Calculated properties

With r2SCAN ΔSCF, we obtain for a Hf atom (bonded to 6 O at 2.08 to 2.38 Å; 3.9 Å from the defect's centre; 2.8 Å into the monoclinic HfO2(010) from the electrode's outer plane) at H on O's site (1.8 Å into the monoclinic HfO2(010) from the electrode's outer plane) in a stack of monoclinic-phase HfO2(010) between two Mo(110) electrodes (remark: atoms' shifts narrowly missed their lab check; one small model of the interface; atoms move off their sites; a final state screened by an electron from the metal, up to 1 eV under the poorly screened one; the oxide's binding energies are probably too high) a Hf 4f binding energy relative to gas-phase HfF4 (solid referenced to the Fermi level, gas to the vacuum level) of -8.99 eV.
Calculations on a Hf atom (bonded to 5 O at 2.03 to 2.12 Å and 2 Pt at 2.95 to 3.15 Å; 4.2 Å from the defect's centre; 2.7 Å into the amorphous HfO2 from the electrode's outer plane) at H on O's site (1.9 Å into the amorphous HfO2 from the electrode's outer plane) in a stack of amorphous HfO2 between Pt(111) electrodes with PBEsol ΔSCF on r2SCAN geometries (remark: atoms' shifts narrowly missed their lab check; one small model of the interface; the stack has a lower, rebuilt form; includes a wider rearrangement of the stack; atoms move off their sites; the oxide's binding energies are probably too high) yield a Hf 4f binding energy relative to gas-phase HfF4 (solid referenced to the Fermi level, gas to the vacuum level) of -9.57 eV.
With PBEsol ΔSCF on r2SCAN geometries, we obtain for a Hf atom (bonded to 5 O at 2.05 to 2.27 Å and 1 H at 2.22 Å; bonded to the added H; 2.0 Å into the orthorhombic Hf0.5Zr0.5O2 from the electrode's outer plane that the polarization points towards) at interstitial H (1.4 Å outside the electrode's outer plane that the polarization points towards) in a stack of o-phase Hf0.5Zr0.5O2 with W(001) top and bottom electrodes (remark: atoms' shifts narrowly missed their lab check; one small model of the interface; a final state screened by an electron from the metal, up to 1 eV under the poorly screened one; the oxide's binding energies are probably too high) a Hf 4f binding energy relative to gas-phase HfF4 (solid referenced to the Fermi level, gas to the vacuum level) of -9.29 eV.
Calculations on a Hf atom (bonded to 7 O at 2.01 to 2.30 Å; 3.1 Å from the defect's centre; 3.1 Å into the monoclinic HfO2(010) from the electrode's outer plane) at interstitial H (2.1 Å into the monoclinic HfO2(010) from the electrode's outer plane) in a stack of m-phase HfO2(010) film between TiN(001) contacts with 7.5 added oxygen atoms per square nanometer with r2SCAN ΔSCF (remark: atoms' shifts narrowly missed their lab check; one small model of the interface; the oxide's binding energies are probably too high) yield a Hf 4f binding energy relative to gas-phase HfF4 (solid referenced to the Fermi level, gas to the vacuum level) of -8.73 eV.
With LAK ΔSCF on r2SCAN geometries, we obtain for a Hf atom (bonded to 6 O at 2.00 to 2.28 Å; 2.1 Å from the defect's centre; 2.8 Å into the orthorhombic Hf0.5Zr0.5O2 from the electrode's outer plane that the polarization points towards) at an O vacancy (3.9 Å into the orthorhombic Hf0.5Zr0.5O2 from the electrode's outer plane that the polarization points towards) in a stack of o-phase Hf0.5Zr0.5O2 MIM stack (TiN(111) electrodes, O excess of 5.6 atoms nm⁻²) (remark: atoms' shifts narrowly missed their lab check; one small model of the interface; the oxide has a head-to-head domain wall; a final state screened by an electron from the metal, up to 1 eV under the poorly screened one; the oxide's binding energies are probably too high) a Hf 4f binding energy relative to gas-phase HfF4 (solid referenced to the Fermi level, gas to the vacuum level) of -8.63 eV.
Calculations on a Hf atom (bonded to 6 O at 2.03 to 2.29 Å and 1 Al at 3.33 Å; 4.0 Å from the defect's centre; 2.8 Å into the amorphous HfO2 from the electrode's outer plane) at C on O's site (0.4 Å outside the electrode's outer plane) in a stack of amorphous HfO2 layer between (001)-oriented Ti3AlC electrodes with r2SCAN ΔSCF (remark: atoms' shifts narrowly missed their lab check; one small model of the interface; includes a wider rearrangement of the stack; atoms move off their sites; the stack's own moments are left out; a final state screened by an electron from the metal, up to 1 eV under the poorly screened one; the oxide's binding energies are probably too high) yield a Hf 4f binding energy relative to gas-phase HfF4 (solid referenced to the Fermi level, gas to the vacuum level) of -8.72 eV.